Computed values

At the harmonic transition-state theory on rev-vdW-DF2 level, the elementary step NH₃* → NH₂* + H* on CH₂CHCHCH₂-covered Ru(0001) with 2.0 preadsorbed CH₂CHCHCH₂ per nm² (in-plane cell area 1.02 nm²) (remark: this method missed its lab check on clean surfaces' barriers) shows a log10(k1/s⁻¹), forward step, T = 200 °C of 4.0, a log10(k1/s⁻¹), forward step, T = 300 °C of 5.6, a log10(k1/s⁻¹), forward step, T = 400 °C of 6.7 and a base-10 logarithm of the per-site reverse rate constant in s⁻¹ at 300 °C and unit coverages of 1.8.
According to harmonic transition-state theory on rev-vdW-DF2, the bond scission of adsorbed SiH₂F₂ that gives SiHF₂* and H* on molybdenum (110) (remark: this method missed its lab check on barriers; it probably has a faster way to split) has a log10(k1/s⁻¹), forward step, T = 200 °C of 12.9, a log10(k1/s⁻¹), forward step, T = 300 °C of 12.9, a log10(k1/s⁻¹), forward step, T = 400 °C of 12.9, a base-10 logarithm of the per-site reverse rate constant in s⁻¹ at 300 °C and unit coverages of 10.4 and a log10 γ at 300 °C, γ = reaction probability per gas-surface collision of 0.0.